DFT results

Q: What does r2SCAN give for CaGdAl4 (311) in F-43m?
A: The specific surface energy is 1.14 J/m².

Task: estimate the r2SCAN result for Nb3Re2C (210) in P4132.
Answer: specific surface energy 2.77 J/m²

Task: estimate the isotropic Eliashberg theory in r2SCAN result for LuPtAl in P-62m.
Answer: isotropic Eliashberg T_c 0.2 K

Task: estimate the r2SCAN result for βII-lithium iron orthosilicate (remark: without scattering by spins).
Answer: r2SCAN-BTE κ_l ∥ a at room temperature 13.29 W/m-K, lattice thermal cond. κ_latt ∥ b (T = 300 K, r2SCAN, Boltzmann eq.) 7.39 W/m-K, κ_ph ∥ c (300 K, BTE, r2SCAN) 8.61 W/m-K, directionally averaged lattice thermal conductivity κ_l at room temperature for a monoisotopic composition (Peierls–Boltzmann equation, r2SCAN) 9.84 W/m-K and LTC in the direction of easiest heat flow at room temperature from the phonon Boltzmann equation at the r2SCAN level 13.29 W/m-K

Q: What does HSE06 give for Te2O3F2 in P-1?
A: The theoretical band gap E_g is 4.69 eV.

Task: estimate the the Boltzmann equation for a metal (on r2SCAN's electron-phonon coupling, with PBEsol's spin-orbit correction) result for NbPtSi in Pnma.
Answer: electron λ_mfp (300 K, r2SCAN, any SOC correction applied) 2.1 nm, ρ_ph(300 K) from r2SCAN with any SOC correction 122.71 uOhm cm, r2SCAN square-wire resistivity ρ (w = 8 nm, T = 300 K, any SOC correction included) 121.6 uOhm cm, electron transport relaxation time τ_tr at room temperature (Drude model, r2SCAN, incl. any SOC correction) 6.3 fs, ratio of the resistivity along the least conductive direction to that along the most conductive 1.69 and phonon-limited resistivity along the most conductive direction at room temperature 99.07 uOhm cm

Task: estimate the r2SCAN with spin-orbit coupling result for Hf3TiN2 in Amm2.
Answer: average spin splitting at the Fermi level (r2SCAN) 28 meV

Q: What does r2SCAN+rVV10 give for Sc3ZrO in P4/mmm?
A: The formation energy per atom is -1.21 eV per atom.